Simulation summary

methylated a-SiO2 representing SiOCH, with surface densities of 2.8 nm⁻² for Si-CH3 and 1.4 nm⁻² for OH, H2 adsorbed on a full inhibitor layer of butanoic acid (bound by nPrCOOH + OH* → C4H7O2* + H2O; 0.7 per nm²), 1.45 nm² cell by ωB97M-V//r2SCAN+rVV10 (remark: r2SCAN+rVV10 missed its lab check on layers' densities and losses; one patch of a glass that a learned potential made; the slab may have a lower form) -> adsorption energy for molecular (undissociated) adsorption, negative if favorable -0.11 eV
a-HfO2 with a surface OH coverage of 6.7 per nm², reaction CoCp(CO)2 → Co(CO)2* + C5H5* (CoCp(CO)2 = dicarbonyl(cyclopentadienyl)cobalt), 1.19 nm² cell by optB88-vdW//r2SCAN+rVV10 (remark: r2SCAN+rVV10 missed its lab check on barriers; a lower path may exist; one patch of a glass that a learned potential made; the saddle may be that of another motion) -> activation barrier from the adsorbed state 2.21 eV, transition-state energy relative to the separated reactants 1.17 eV
clean (110) surface of tungsten, reaction HfCp2Me2 → Hf(C5H5)2Me* + Me* (HfCp2Me2 = bis(cyclopentadienyl)dimethylhafnium) at a full inhibitor layer of butanethiol (bound by BuSH → C4H9S* + ½ H2; 6.1 per nm²), 1.48 nm² cell, gas at 10 Pa by transition-state theory on optB88-vdW//r2SCAN+rVV10 (remark: not checked against measurements; a surface atom is drawn up, over an unknown barrier; from a constrained structure, not a true saddle; with estimated vibrations) -> log10 of the rate constant from the adsorbed state in s⁻¹ at 250 °C -68.7
clean (0001) surface of ruthenium, reaction HfCp(NMe2)3 → C11H22HfN3* + H* (by C-H scission; HfCp(NMe2)3 = (cyclopentadienyl)tris(dimethylamido)hafnium) at a full inhibitor layer of butyltrihydroxysilane (bound by Si(nBu)(OH)3 → SiC4H11O3* + ½ H2; 5.1 per nm²), 1.57 nm² cell, gas at 10 Pa by transition-state theory on optB88-vdW//r2SCAN+rVV10 (remark: not checked against measurements; from a constrained structure, not a true saddle; with estimated vibrations) -> log10 of the rate constant from the adsorbed state in s⁻¹ at 250 °C -57.0
TiN(111) capped with a complete F layer in place of the next N layer, reaction F* + Hf(NEtMe)4 → NEtMe* + HfF(NEtMe)3 (Hf(NEtMe)4 = tetrakis(ethylmethylamido)hafnium), 0.93 nm² cell by r2SCAN+rVV10 (remark: a structure isn't fully relaxed; crowded by its periodic images) -> Hf–F separation at the saddle point for the bond that forms 2.05 Å, N–Ti separation at the saddle point for the bond that forms 2.07 Å, dTS(Hf–N) of the bond cleaved in the reaction 3.29 Å, F-Ti interatomic distance at the TS geometry (min. of 3 bonds broken in the reaction) 2.16 Å, longest of the 3 scissile F–Ti bond lengths in the TS geometry 3.68 Å, lower bound on the magnitude of the imaginary vibrational frequency at the transition state 23 cm-1